## NbZr2O6 in P-3m1
MACE-MPA-0 (machine-learned potential) results
lowest zone-center optical phonon frequency (negative if imaginary): 89.52 cm^-1

## InGa4P3As2 in R3m, -2% biaxial strain in the (10-10) plane
PBEsol results
calculated energy gap: 0.61 eV

## B2NAs in P3m1
PET-OMat-S (machine-learned potential) results
average volume per atom: 9.9 Å³ per atom

## SnSiGe8C2 in Cm, +1.6% (010) biaxial strain
PBEsol results
average volume per atom: 20.0 Å³ per atom